First-principles data

rev-vdW-DF2 predicts that solid Y(C5Me5)2(C6H8N) (C6H8N has SMILES Cc1ccc(C)[n-]1) (molecular crystal, space group P21/c, 4 formula units per primitive cell) (remark: this method missed its lab check on differences between like compounds; this functional's sublimation energies depend on the pseudopotentials) has a static energy of sublimation ΔE_sub, phonons and molecular vibrations excluded of 151.6 kJ mol⁻¹, an estimated sublimation enthalpy ΔH_sub at 298 K (static ΔE_sub − 2RT) of 146.6 kJ mol⁻¹, a static sublimation energy without molecular relaxation of 157.9 kJ mol⁻¹ and a conformational energy change from the in-crystal to the relaxed gas-phase geometry of -6.3 kJ mol⁻¹.
PBEsol (partly with r²SCAN force constants) + T-matrix and Boltzmann transport predicts that the point defect C_As in aluminum arsenide (charge -1, no free-carrier scattering, 1e20 defects/cm³, 300 K, relaxation-time approximation) (remark: the same calculation in r2SCAN missed its lab check on dopants that give free carriers; the defect's scattering is probably a little low) has an upper cutoff frequency for 50% of the cumulative phonon thermal conductivity of 1.5 THz and a phonon MFP Λ at κ_cum/κ_L = 50% of 450 nm.
HSE06 on r²SCAN geometries gives an O atom (bonded to 1 In, 1 Ga and 1 Zn; 2.81 Å from the defect) at interstitial H (charge -1; as H on metal; nearest metals In at 1.9 Å, In at 2.0 Å, Ga at 3.2 Å, Ga at 3.3 Å and Ga at 3.4 Å) in amorphous InGaZnO4 (remark: such values missed their lab check; a learned potential made the glass; usually not the lowest form at this charge; includes a lasting rearrangement of the glass) a ¹⁷O C_Q of 5.02 MHz.
HSE gives the point defect N_Ga in gallium(III) nitride (charge +3, spin 1/2, about Cs symmetry, nucleus: Ga with 4 N at 1.94 to 1.96 Å, 3.49 Å from the atom with the most spin) (remark: the isotropic part lacks core polarization) a principal value of A(⁶⁹Ga) closest to zero of -7.52 MHz, an intermediate-magnitude principal value of the ⁶⁹Ga hyperfine tensor of -8.83 MHz and a gallium-69 hyperfine parameter along the principal axis of strongest coupling of -9.17 MHz.
ωB97X-D3(BJ) predicts that gaseous SiH(NCO)⁻ (doublet, anion of: hydrido(isocyanato)silicon) has a zero-point energy of 0.522 eV, a min. harmonic vib. freq. of 90 1/cm and a highest vibrational frequency in the harmonic approximation of 2350 1/cm.
r²SCAN+rVV10 predicts that w-ZnO:Mg with Mg at 50% of cation sites ((0001) film at -3% biaxial strain, one quasi-random Zn24Mg24O48 cell) (remark: not checked against measurements) has a longitudinal bulk acoustic wave velocity along the c axis, open circuit of 7.84 km s⁻¹.
RPBE ΔSCF on r²SCAN+rVV10 geometries gives a surface Ru atom (bonded to 6 Al and 4 Ru, and to O of the adsorbate; 0.2 Å above the adsorbate-free surface's top heavy atom; one of 2 alike) beside intact adsorbed O2 on bare RuAl(110) (coverage 1.00 per nm²) (remark: its lab check passed, but had no case like this; at best metastable, as a reacted form is lower) a ΔE_B(Ru 3d5/2) relative to the substrate line of 0.57 eV.
rev-vdW-DF2 gives c-CCHCH2CH2CHCH/Co(0001) a shortest C-Co distance (adsorbate C, surface Co) of 1.89 Å and a max. C-C bond length (adsorbate) of 1.53 Å.
r²SCAN ΔSCF on r²SCAN+rVV10 geometries gives a Ru atom (in C12H13Ru; bonded to 8 C, and to 3 Ru of the surface) of reacted (benzene)(1,3-cyclohexadiene)ruthenium (split into C12H13Ru (on Ru) and H (on Ru)) on clean Ru(0001) (coverage 0.99 per nm²) (remark: its lab check passed, but had no case like this; other products may be lower; less sure for a transition metal in a compound) a Ru 3d5/2 core-level binding energy relative to E_F (calibrated against one experimental peak) of 280.08 eV, a ΔE_B(Ru 3d5/2) relative to the substrate line of 0.08 eV, a Ru 3d5/2 initial-state shift vs. the substrate line of -0.33 eV and a Ru 3d5/2 XPS shift due to final-state effects, measured from the substrate's own peak of 0.41 eV.
optB88-vdW//rev-vdW-DF2 predicts that the reaction H2* → 2 H* on Ni/Si-terminated NiSi(111) precovered with 5.2 H per nm² (1.16 nm² cell) (remark: the same calculation in rev-vdW-DF2 missed its lab check on clean surfaces' barriers; the layer rearranges into a higher form than its reference, and a lower one may exist; the search may have missed a lower arrangement of the layer) has a forward barrier E_a,fwd, referenced to the adsorbed reactant of 0.66 eV, an E_a of the reverse step, with the products adsorbed apart as the reference of 0.65 eV and an E_TS relative to the gas-phase reactant of 0.64 eV.
HSE06 (relaxed in HSE06) gives F on O's site in amorphous In-Ga-Zn oxide (In:Ga:Zn = 5:1:3) (at an O site originally bonded to In at 2.07 Å, Zn at 2.15 Å, In at 2.23 Å, In at 2.34 Å, Fermi level at the conduction band minimum, against ½F2 and ½O2) (remark: a learned potential made the glass; not checked against measurements; one site in one model; may include the glass's own relaxation) a defect formation energy E^f[X^q] for q = +1 of -1.74 eV.
rev-vdW-DF2 predicts that the reaction Rh(hfac)(CO)2* + O* → Rh(CF3C(O)CC(CF3)O)(CO)2* + OH* on Rh(211) (hfac: hexafluoroacetylacetonate) has a C–H distance in the transition state, breaking bond of 1.52 Å, a d_TS(H-O), forming bond of 1.12 Å, a transition-state imaginary-mode wavenumber with immobile slab atoms, sign dropped of 890 1/cm, a Bader charge on the adsorbate in the transition state (net) of -1.71 e and a change in forward activation energy on including zero-point energy of -0.15 eV.
LDA on r²SCAN+rVV10 geometries predicts that a free-standing (112) slab of tetragonal (P42/nmc) Hf0.5Zr0.5O2 with 4 cation layers (indexed on a 3.6 × 3.6 × 5.2 Å cell, Hf and Zr in alternate planes, bare) (remark: not checked against measurements; the film left that phase as it relaxed, and what it became depends on the search) has a slab energy in excess of the bulk crystal divided by the total area of both surfaces of 1.551 J/m2, a ΔE_tot w.r.t. the bulk P21/c phase of 972.0 meV per cation and an absolute difference in E_vac between the top and bottom surfaces of 0.00 eV.
scalar-relativistic LDA gives an isolated pair of neutral O and P atoms (lowest electronic state found, classical scattering by the repulsive part of the potential, by centre-of-mass energy) (remark: not checked against measurements) a transport cross section at 100 eV of 1.99 Å², a transport cross section at 300 eV of 1.11 Å², a transport cross section at 1000 eV of 0.460 Å² and a transport cross section at 3000 eV of 0.183 Å².
r²SCAN+rVV10//rev-vdW-DF2 predicts that SiH3SiH2 adsorbed on the Si-terminated HfSi(210) surface (b < c < a) (remark: the same calculation in rev-vdW-DF2 missed its lab check) has a ΔE_f [SiH4(g)/H2(g) reference] of -1.98 eV.
LAK on r²SCAN geometries gives a Zn atom (neighbours O at 1.91, 1.94 and 1.94 Å; nearest metal In at 2.99 Å; 2.21 Å from the defect) at an O vacancy (charge +1; the missing O was bonded to 2 In and 2 Zn; nearest metals In at 1.7 Å, Zn at 2.2 Å, Zn at 2.5 Å, In at 2.6 Å and Zn at 2.9 Å) in amorphous indium-zinc oxide (1:2 In:Zn) (remark: a learned potential made the glass; it may ionize in a larger cell; this form is never the stable one in HSE06) a spin-up minus spin-down s-electron count in the atomic PAW sphere of 0.011 electrons, a p contribution to the atom's net spin in its projector augmented-wave (PAW) sphere of 0.027 electrons and a d contribution to the atomic spin moment inside the PAW sphere of 0.017 electrons.
PBE0-D3(BJ)//ωB97X-D3(BJ) gives the gas-phase silylation Cu(P(CH3)3)Cp + SiH4 → Cu(P(CH3)3)(SiH3) + CpH (remark: not checked against measurements) a heat of reaction ΔH at 298 K of 72.7 kJ mol⁻¹.
r²SCAN predicts that an O atom (bonded to 3 In and 1 Zn; 2.95 Å from the defect) at an O vacancy (charge +2; the missing O was bonded to 3 In and 1 Ga; nearest metals In at 2.0 Å, In at 2.4 Å, In at 2.7 Å, Ga at 2.9 Å and In at 3.2 Å) in amorphous In-Ga-Zn oxide (In:Ga:Zn = 4:2:3) (remark: not checked against measurements; a learned potential made the glass; without the cell's charged background, about 0.2 eV higher per unit of positive charge; with the core hole its sign may differ) has an initial-state contribution to the O 1s binding energy shift from the average over O atoms in the defect-free film of -0.37 eV and an initial-state O 1s core-level binding energy shift relative to the same atom in the defect-free structure of -0.19 eV.
RPBE//rev-vdW-DF2 gives C49 hafnium disilicide (remark: not checked against measurements) a G_f at 200 °C (harmonic phonon calculation) of -0.519 eV atom⁻¹, a G_f at 300 °C (harmonic phonon calculation) of -0.518 eV atom⁻¹ and a G_f at 400 °C (harmonic phonon calculation) of -0.516 eV atom⁻¹.
HSE06//r²SCAN+rVV10 gives initially clean bixbyite Y2O3(111) with 4.6 O atoms per nm² each replaced by 2 Cl (1.94 nm² cell) (remark: a rebuilt layer, which a real surface needn't reach) a vacuum potential energy step change from the unmodified surface, relative to the deep-slab potential of 1.29 eV.
ωB97X-D3(BJ) predicts that gaseous YH(OMe)2⁻ (doublet, anion of: hydridodimethoxoyttrium) has an Y partial atomic charge (Hirshfeld) of 0.13 e, a charge from Hirshfeld population analysis on the lone H bound to the central Y of -0.31 e, a Hirshfeld fragment charge of each methoxido ligand of -0.41 e, a Hirshfeld ρ_s(Y) of 0.93, a Hirshfeld spin population on the terminal H atom bonded to the central Y of 0.02 and a Hirshfeld spin population on each methoxy ligand of 0.03.
transition-state theory on r²SCAN+rVV10 predicts that the reaction O-H* + Ru(dmpd)2 → O-Ru(dmpd)* + Hdmpd (Ru(dmpd)2 = bis(2,4-dimethylpentadienyl)ruthenium) on Cu2O(100) with 5.6 bridging OH per 100 Å² (model for the native oxide on copper) (1.43 nm² cell, gas at 10 Pa) (remark: this method missed its lab check on sticking probabilities; the saddle may be that of another motion) has an Arrhenius activation energy E_a with the adsorbed state as initial state, T = 250 °C of 1.07 eV, a log10(A / s⁻¹) for the reaction from the adsorbed state at 250 °C of 13.2, a common logarithm of the forward reaction rate coefficient (per second, from the adsorbed state) at 250 °C of 2.9, a log10 k_r (reverse reaction, k_r in s⁻¹) at 250 °C of 7.3 and a log10 of the probability of reaction per gas-surface collision at 250 °C of -6.2.
rev-vdW-DF2 gives atomic H adsorbed on Si-terminated NiSi2(111) (remark: this method missed its lab check) a ΔE_f (vs. H2(g)) of -0.28 eV.
LDA on r²SCAN+rVV10 geometries gives a free-standing (-111) film of 5 cation layers cut from monoclinic (P21/c) HfO2 (with 3 H2O taken up on each face per 44 Å² cell) (remark: not checked against measurements) a total energy referenced to the bulk monoclinic (P21/c) crystal and isolated H2O molecules at T = 0 K of -109.4 meV per cation.
r²SCAN+rVV10 gives one He atom in low-density SiO2 glass (at one cell's bottleneck, in a ring of 8 Si and 8 O atoms, centred 2.31 Å from the nearest atom of the undisturbed glass, closest contact He to O 2.44 Å, at the transition state) (remark: the glass is a bond-switching model) a largest harmonic wavenumber of the guest species with the host immobilized of 380 1/cm and a guest harm. vib. freq. (2nd highest, glass fixed) of 140 1/cm.
r²SCAN gives titanium diantimonide (space group No. 140) (r2SCAN structure) a specific Sharvin conductance, (001) plane of 0.113 ×10¹⁵ S/m², a specific Sharvin conductance, (100) plane of 0.0941 ×10¹⁵ S/m², a specific Sharvin conductance, (110) plane of 0.0929 ×10¹⁵ S/m², a specific Sharvin conductance, (101) plane of 0.108 ×10¹⁵ S/m² and a specific Sharvin conductance, (111) plane of 0.107 ×10¹⁵ S/m².
rev-vdW-DF2 gives the reaction EtCpH* → (EtCp)* + H* on Al/Ni-terminated NiAl(110) (EtCpH: 1-ethylcyclopentadiene) (remark: this method missed its lab check) a forward barrier E_a,fwd, referenced to the adsorbed reactant of 0.51 eV and an E_TS relative to the gas-phase reactant of -0.27 eV.
ωB97M-V//ωB97X-D3(BJ) gives cleavage of the HONH–H bond in gas-phase NH2OH (parent molecule: hydroxylamine) (remark: not checked against measurements) an energy required to break the bond at T = 0 K of 3.55 eV.
r²SCAN+rVV10 gives the reaction Si-N + CH3OH → Si-OCH3 + H-N of one molecule with one Si-N bond in amorphous silicon nitride with 20 at.% incorporated H (SiN:H, simulated as Si44N62H26) (at one 1.74 Å bond picked as typical, with the attacked Si bonded to 1 H and 3 N, and the leaving N to 3 Si at angles of 111° and 126° to the bond) (remark: barely checked against measurements; the glass is a bond-switching model; probably about 0.2 eV too low, to judge by coupled cluster on molecules; the attacked bond doesn't fully break) a relative TS energy ΔE_TS (w.r.t. the gas-phase reactant and guest-free glass) of 2.48 eV and an activation energy relative to the molecule's lowest-energy state next to the bond of 1.14 eV.
r²SCAN ΔSCF on HSE06 geometries predicts that a Si atom (bonded to 4 Si at 2.33 to 2.38 Å; 3.8 Å from the defect's centre; 8.5 Å into the Si from the interface) at a Si vacancy (charge -1; spin moment 1 μB; 6.7 Å into the Si from the interface) in a stack of SiO2 on (110) silicon (remark: atoms' shifts narrowly missed their lab check; one small model of the interface; the mean of any spin-split line; the frozen core made Si's shifts 12% too large in test molecules) has a ΔE_B(Si 2p) relative to the same atom in the defect-free system of -0.44 eV.
PBE0-D4//rev-vdW-DF2 gives solid Sn(C9H18NO)(hmds) (C9H18NO has SMILES CC(C)(C)N=C([O-])C(C)(C)C) (molecular crystal, space group P21/c, 4 formula units per primitive cell) (remark: the same calculation in rev-vdW-DF2 missed its lab check on differences between like compounds) a static energy of sublimation ΔE_sub, phonons and molecular vibrations excluded of 107.2 kJ mol⁻¹, an estimated sublimation enthalpy ΔH_sub at 298 K (static ΔE_sub − 2RT) of 102.3 kJ mol⁻¹ and a D4 dispersion contribution to the static sublimation energy of 125.6 kJ mol⁻¹.
B3LYP-D4/C-PCM with no outer waters gives [Sc(H3SiO4)(H2O)5]2+ (solvent: water) (octahedral, singlet, ligand bound by 1 O, protonated at O ×3; ligand, in any protonation state: silicate) an O–H bond length of the H with the most positive partial charge of 0.972 Å, a vibrational zero-point energy of 441.0 kJ mol⁻¹ and a number of atoms coordinated to Sc of 6.